DFT results

Ba₂RhPd₄Sb₃ in P4̄m2 by r²SCAN → worst-axis resistivity scaling figure of merit ρ0 × λ 34.5 ×10⁻¹⁶ Ω m², spin polarisation of the current 18 %